[r²SCAN] RbSc2SnO2 (P-3m1): calculated energy band gap = 0.00 eV
[r²SCAN+rVV10] GeSi5 (Pbam): formation energy from the elements = 0.04 eV atom⁻¹
[r²SCAN] Ni6Pt24PbBi (P4/mmm) (remark: the magnetic order is undecided): total magnetic moment per atom = 0.36 μB per atom
[r²SCAN] BiCuCl4 (I41/a): total magnetic moment per atom = 0.00 μB per atom
[r²SCAN] ThIr2As (Cmcm), (131) surface (remark: on (131), C next to Th, H to Ir and Th): energy barrier for dissociating gaseous CH4 on the surface (r²SCAN) = 0.57 eV, r2SCAN E_act for CH4_ads dissociation = 0.85 eV, r2SCAN TS energy for CH4 dissociation relative to the gas-phase molecule and clean surface = 0.57 eV, r2SCAN energy of CH4 fragments coadsorbed on neighboring sites = 0.04 eV
[r²SCAN+rVV10] Ba2CuSi (R3m): mass density = 4.21 g/cm^3, ΔE vs. competing phases = 44 meV per atom, cohesion energy = 3.66 eV atom⁻¹, density of states at the Fermi level = 0.72 per eV per atom
[r²SCAN+U] Hf2TiO6 (C2/c): modulus of rigidity = 97 GPa, tensile modulus = 257 GPa
[r²SCAN] ErCuZn2O4 (10-13) surface (P-3m1): γ_surf = 1.19 J m⁻²
[r²SCANh] KPb7Ti15TcO40 (Cm): formation energy from the elements = -2.75 eV atom⁻¹
[r²SCAN] stannite Cu2HgSnSe4 (I-42m): modulus of rigidity = 22 GPa, tensile modulus = 58 GPa
[r²SCAN] LaNb3O9 (C2/m) (remark: no self-trapped carrier was found): electron self-trapping energy = 0.00 eV
[r²SCAN+rVV10] Y5SnTe4 (I4/m): volume = 29.2 Å³ per atom
[r²SCAN] Sr7NdAl4Ta4O24 (100) surface (P-43m): γ_surf = 1.35 J m⁻²
[r²SCAN+rVV10] 1T-silicon ditelluride: total magnetic moment per atom = 0.00 μB per atom
[r²SCAN] ScPd2 (103) surface (I4/mmm): γ_surf = 1.40 J m⁻²
[r²SCAN] SrPdO3 (Pnma): volume = 12.5 Å³ per atom